Calculated properties

With r2SCAN+rVV10, we obtain for a freestanding HfO2 membrane with (101) faces and 8 cation layers, derived from the polar oIII polymorph (Pca2_1) (polar along c, each face carrying 4 H2O per 36 Å² cell, with 1 H⁺ fewer on the positive face and 1 more on the negative face) (remark: not checked against measurements) a mean Bader charge of the cations in cation layer 1 from the face the polarization points toward of 2.66 e, a mean Bader charge of the cations in cation layer 2 from the face the polarization points toward of 2.68 e, a mean Bader charge of the cations in cation layer 3 from the face the polarization points toward of 2.66 e, a mean Bader charge of the cations in cation layer 4 from the face the polarization points toward of 2.66 e, a mean Bader charge of the cations in cation layer 5 from the face the polarization points toward of 2.66 e and a mean Bader charge of the cations in cation layer 6 from the face the polarization points toward of 2.66 e.